DFT results

Crystal & Case & Functional & Remark & Result \\
\hline
splitting of the silicon–chlorine bond of Si(SiH$_3$)$_3$–Cl (a cluster mimicking silicon etched with a halogen) by solvent water with assistance from NH$_3$ & 3 further explicit waters, etchant at 1 mol/L, associative path & PBE0-D3(BJ)/SMD//B3LYP-D4 & this method missed its lab check; no saddle was found, so a constrained structure stands in for it & Gibbs energy of activation Δ‡G for TS1 measured from the isolated reactants (formation of the Si-O bond, 25 °C) 32.1 kJ mol⁻¹ \\
aqueous Ge-Si scission with HF$_2$⁻ as the etching species (GeHF$_2$-SiH$_3$ cluster for SiGe) & 3 further explicit waters, etchant at 1 mol/L, associative path & PBE0-D3(BJ)/SMD//B3LYP-D4 & this method missed its lab check; no saddle was found, so a constrained structure stands in for it & activation free energy ΔG‡ from the isolated reactants to TS1 at 25 °C (H transfer with formation of the Ge-F bond) 31.9 kJ mol⁻¹ \\
the aqueous cleavage of the Si-Cl bond of SiH(SiH3)2-Cl (a cluster model of silicon after a halogen's etch) by water (helped by HF) & 3 further explicit waters, etchant at 1 mol/L, associative path & DLPNO-CCSD(T)/CBS//B3LYP-D4 plus ωB97M-V/SMD solvation & this method missed its lab check; no saddle was found, so a constrained structure stands in for it & Gibbs energy of activation Δ‡G for TS1 measured from the isolated reactants (formation of the Si-O bond, 25 °C) 38.0 kJ mol⁻¹ \\
oxidation of the Ge–Si bond in Ge(SiH$_3$)(OH)$_2$-SiH$_3$ (a cluster model of SiGe) by aqueous H$_2$O$_2$ in the presence of F⁻ & 3 further explicit waters, etchant at 1 mol/L, its parts already together, multistep oxidation & ωB97M-V/SMD//B3LYP-D4 & this method missed its lab check; no saddle was found, so a constrained structure stands in for it & Gibbs energy of activation Δ‡G for TS1 measured from the isolated reactants (formation of the Si-F bond, 25 °C) 39.2 kJ mol⁻¹ \\